{"formula": "amorphous InZnO_x (In/Zn = 2/1)", "case": "In atom (bonded to 5 O; 2.52 Å from the defect) at interstitial H (charge -1; as a hydroxyl; nearest metals In at 2.3 Å, Zn at 2.3 Å, In at 2.4 Å, In at 2.5 Å and In at 2.9 Å)", "xc": "LAK on r2SCAN geometries", "remark": "such values missed their lab check, which had only other elements; a learned potential made the glass; it may ionize in a larger cell; metals trap two of the electrons, and in HSE06 such forms are almost never as stable as charge +1; includes a lasting rearrangement of the glass", "¹¹⁵In nuclear quadrupole coupling constant (C_Q) [MHz]": -198}